{"compound": "a-SiO2 with Si-CH3 species at an areal density of 4.1 nm⁻²", "system": "etch step (*O)3Si(CH3) + HF(g) + NH3(g) → (*O)2SiF(CH3) + *OH + NH3(g) (HF breaking the Si-O back bond, with NH3 as the proton's relay), reaction site: Si, initial bonds to O: 1.61, 1.64 and 1.66 Å, to C: 1.84 Å, bond broken: 1.66 Å, cell area: 1.45 nm²", "method": "rev-vdW-DF2//r²SCAN+rVV10", "remark": "not checked against measurements; a better way to the gas may need less; may include the release of crowding strain; one patch of a glass that a learned potential made; one site of one small amorphous model", "desorption energy of the gas-phase product [eV]": 0.75}
{"compound": "Si0.75Ge0.25(001) 2×1, Cl-covered, strained to Si, −1.0%", "system": "reaction SiH4(g) + Cl* → H* + SiH3Cl(g) (exchange with a surface group; the two bonds swap partners) at a surface Si atom, 2.36 nm² simulation cell", "method": "HSE06-D3(BJ)//r²SCAN+rVV10", "remark": "not checked against measurements; includes a rearrangement after desorption; one random arrangement of the alloy", "product desorption energy [eV]": 0.05}